First-principles data

When N-adsorbed Rh(111) (θ = 16.1 N/nm², initially adsorbate-free surface) (0.75 nm² supercell) is calculated with r2SCAN+rVV10 (remark: a rebuilt layer, which a real surface needn't reach; from a provisional projection; r2SCAN+rVV10's magnetism here may be an artefact), the initial-state average ICOHP of the back bonds to Rh left unbroken, for surface Rh that gains 1 added N neighbors is -1.20 eV and the mean ICOHP of the intact Rh–Rh back bonds after modification, for surface Rh bonded to 1 added N is -1.03 eV.